Rh8CoNi (P2/m) by r²SCAN -> density of states within about 0.4 eV of the Fermi level 1.242 states/eV per atom, spin polarisation near the Fermi level -6.92 %, largest spin moment on one atom 2.177 μB
CdHg2TeSSe (P2_1, #4) by GGA-PBEsol -> calculated band gap 0.0 eV
Mg3Cu6AlGa2 (C2/m) by HSE -> volume 14 Å³/atom
SrMg2PtZn (I4mm, #107) by PET-OMat-S (machine-learned potential) (remark: without LO-TO splitting) -> highest zone-center phonon frequency 260 cm-1